Within PBEsol on HSE06 geometries, interstitial H (charge -1; 3.8 Å into the amorphous SiO2 from the interface; nearest its centre are H at 0.0 Å, Si at 1.5 Å and O at 2.2 Å) in a stack of SiO2 on (001) silicon (model 2) (remark: atoms' shifts narrowly missed their lab check; one small model of the interface) is found to have an initial-state Si 2p binding-energy shift caused by the defect (one atom 1.5 Å from the defect's centre) of -1.80 eV, an initial-state O 1s binding-energy shift caused by the defect (one atom 2.2 Å from the defect's centre) of -2.26 eV, an initial-state O 1s binding-energy shift caused by the defect (one atom 2.3 Å from the defect's centre) of -2.07 eV, an initial-state O 1s binding-energy shift caused by the defect (one atom 2.8 Å from the defect's centre) of -1.27 eV, an initial-state O 1s binding-energy shift caused by the defect (one atom 2.9 Å from the defect's centre, the lower in value of 2 sorts there) of -1.42 eV and an initial-state O 1s binding-energy shift caused by the defect (one atom 2.9 Å from the defect's centre, the higher in value of 2 sorts there) of -0.65 eV.